{"compound": "8-formula-unit perovskite BaZrO3 cell containing 1 Al and 1 Nb in place of Zr atoms", "system": "lowest arrangement found, stress-free, space group Pm-3m", "method": "r²SCAN+rVV10", "remark": "not checked against measurements", "O character of the VBM": 0.98, "Nb character of the CBM": 0.48, "Zr character of the CBM": 0.41, "O character of the CBM": 0.08}
{"compound": "W-substituted SrZrO3 perovskite (1 W replacing Zr, 1 Sr vacancy, 8-f.u. cell)", "system": "lowest in energy of the arrangements tried, cell shape and volume relaxed, space group P1", "method": "r²SCAN+rVV10", "remark": "not checked against measurements", "O character of the VBM": 0.96, "W character of the CBM": 0.59, "Zr character of the CBM": 0.21, "O character of the CBM": 0.18}
{"compound": "Ruddlesden-Popper phase Ca4Ti3O10", "system": "(001) film at +2% biaxial strain, space group Pc", "method": "r²SCAN+rVV10", "remark": "not checked against measurements; the Ruddlesden-Popper cell can't hold tilts that may lower it", "O character of the VBM": 0.96, "Ti character of the CBM": 0.91, "O character of the CBM": 0.06}
{"compound": "Na-substituted BaZrO3 perovskite (2 Na replacing Ba, 1 O vacancy, 8-f.u. cell)", "system": "Pmm2 symmetry, lowest in energy of the configurations tested, relaxed at zero stress", "method": "r²SCAN+rVV10", "remark": "not checked against measurements", "O character of the VBM": 0.99, "Zr character of the CBM": 0.52, "O character of the CBM": 0.33, "Ba character of the CBM": 0.14}
{"compound": "(100)-oriented anatase TiO2/HfO2 superlattice", "system": "2 and 1 cation planes in turn, stress-free, space group Imma", "method": "r²SCAN+rVV10", "remark": "not checked against measurements; functionals give different space groups", "O character of the VBM": 0.97, "Ti character of the CBM": 0.93}
{"compound": "8-formula-unit perovskite BaZrO3 cell containing 1 Ga and 1 Ta in place of Zr atoms", "system": "lowest-energy configuration in the search, zero-stress geometry, symmetry P4/m", "method": "r²SCAN+rVV10", "remark": "not checked against measurements; its symmetry isn't settled", "O character of the VBM": 0.99, "Zr character of the CBM": 0.54, "Ta character of the CBM": 0.37, "O character of the CBM": 0.06}